First-principles data

zinc-blende GaAs (F-43m), interstitial P, charge -1, no free-carrier scattering, 1e20 defects/cm³ | HSE06 (partly with r2SCAN force constants) + T-matrix and Boltzmann transport (remark: the same calculation in r2SCAN missed its lab check on dopants that give free carriers; the defect's scattering is probably a little low; from a small supercell, whose images affect the defect strongly) | 200 K lattice thermal conductivity 26.7 W/m-K | 400 K lattice thermal conductivity 16.5 W/m-K | 600 K lattice thermal conductivity 12.1 W/m-K
baddeleyite-type HfO₂, As-on-Hf substitution (As_Hf), q = +1, defect density 1×10²⁰ cm⁻³, without phonon-carrier scattering, orientational average | PBEsol (partly with r2SCAN force constants) + T-matrix and Boltzmann transport (remark: the same calculation in r2SCAN missed its lab check on dopants that give free carriers; the defect's scattering is probably a little low; the host's anharmonic force constants fit less well than usual) | 200 K lattice thermal conductivity 16.9 W/m-K | 400 K lattice thermal conductivity 8.49 W/m-K | 600 K lattice thermal conductivity 5.88 W/m-K